Calculated properties

We ran transition-state theory on PBEsol with r2SCAN+rVV10's prefactor on a single Pd adatom at a B step (with a triangular microfacet) of Cu(111) (remark: the same calculation in r2SCAN+rVV10 missed its lab check on barriers) and found that its single-path rate of adatom descent at the step via the hopping mechanism at 25 °C is 0.062 s⁻¹, its single-path rate of adatom descent at the step via the hopping mechanism at 100 °C is 28 s⁻¹, its single-path rate of adatom descent at the step via the hopping mechanism at 250 °C is 31000 s⁻¹ and its single-path rate of adatom descent at the step via the hopping mechanism at 400 °C is 1.5e+06 s⁻¹.

When Mo_Al near the a-Al2O3/monolayer MoS2 interface (d = 2.9 Å from interface 1 into a-Al2O3, local coordination 4 × O) is calculated with HSE06+D3(BJ) (remark: one site in one model), the net spin magnetic moment in charge state +1 is 2 Bohr magnetons, the nearest-neighbor distance of the Mo atom, to O, charge state +1 is 1.860 angstrom, the intrinsic atomic orbital (IAO) partial charge of Mo in charge state +1 is 1.64 e and the largest atomic Hirshfeld spin population, on Mo, charge state +1 is 1.59 Bohr magnetons.

When an ordered monolayer of the silanetriol C10H7F17O3Si (O-H* + R-Si(OH)3 → O-Si(OH)2R* + H2O, R = 1H,1H,2H,2H-perfluorodecyl) on m-HfO2(001) (hydroxylated, 7.6 bridging OH per nm²) (packing density 2.53 molecules/nm², 2 per supercell) is calculated with r2SCAN+rVV10 on rev-vdW-DF2 geometries (remark: this kind of calculation missed its lab check; such changes were mostly too negative; the silanes aren't cross-linked), the ΔWF upon coating (vacuum-level offset, band bending not included) is 0.45 eV.

When an Hf atom occupying an Zr site in amorphous Zr41Si11N48 (average over sites) is calculated with r2SCAN (remark: not checked against measurements; a learned potential made the glass; sites were chosen for an easy hop of the host's atom), the defect-pair binding energy with a neighbouring V_Zr (positive: attractive, negative: repulsive) is -0.03 eV, the energy barrier for hopping into an adjacent Zr vacancy is 2.15 eV and the vacancy-mechanism activation energy referenced to Zr self-diffusion, ΔEm − Eb with Eb positive for attraction is 0.21 eV.